When the etch step (*N)2SiF2 + HF(g) + NH3(g) → (*N)SiF3 + *NH + NH3(g) (HF breaking the Si-N back bond, with NH3 as the proton's relay; once the site has reacted with 1 HF; the site also has a dative bond to *NH2) on β-Si3N4(0001) with 6.0 NH2 and 6.0 NH per nm² (1.50 nm² cell) is calculated with rev-vdW-DF2//r2SCAN+rVV10 (remark: not checked against measurements; other bonds change too), the most favorable ΔEr among the sites examined, with reactants and products both at infinite separation is -1.47 eV.

When the reaction AlCpI2* → AlCpI* + I* on Al-terminated Ni2Al3(10-11) is calculated with rev-vdW-DF2 (remark: this method puts whole depositions too far uphill; an adsorbate's ring lies on the surface, and has nearly left its metal), the energy change of the surface reaction, each species adsorbed on its own is -0.27 eV.

We ran r2SCAN+rVV10 on the etch step (*Ge)SiCl3 + *Ge-Cl → *Ge + *Ge + SiCl4(g) (SiCl4 leaving, with a neighbour's Cl; once the site has reacted with 2 Cl2) on chlorine-passivated Si0.5Ge0.5(100)-2×1 surface with a single Cl bonded to every dimer atom (at the Si that starts bonded to Cl at 2.07, Cl at 2.07, Cl at 2.08, Cl at 2.68 and Ge at 2.55 Å, whose 2.55 Å bond breaks, 1.22 nm² cell) (remark: this method missed its lab check on desorption; includes the strain of a crowded layer; may include the relief of strain in an etched pit; one random arrangement of the alloy) and found that its ΔE for the reaction giving separated products is -1.55 eV and its desorption energy E_des of the volatile product is 0.32 eV.

We ran rev-vdW-DF2 on the reaction Pt(Cp)* + O* → Pt* + cyclo[CH(O)CHCHCHCH]* on Pt(111) (remark: this method puts whole depositions too far uphill) and found that its energy change of the surface reaction, each species adsorbed on its own is 0.24 eV.